Calculated properties

| crystal | case | theory | remark | incorporation energy of ½N2 into the O vacancy (initial charge 0, final charge -1, Fermi energy at the CBM, negative if exothermic) [eV] | incorporation energy of ½N2 into the O vacancy (initial charge +2, final charge -1, Fermi energy at the CBM, negative if exothermic) [eV] |
|---|---|---|---|---|---|
| amorphous InGaZnO4 with one O atom replaced by N | at an O site originally bonded to Ga at 1.92 Å, Zn at 2.00 Å, Ga at 2.11 Å, In at 2.25 Å | DD-PBE0 | a learned potential made the glass; not checked against measurements, and a related check on crystals missed; one site in one model | -0.93 | -1.35 |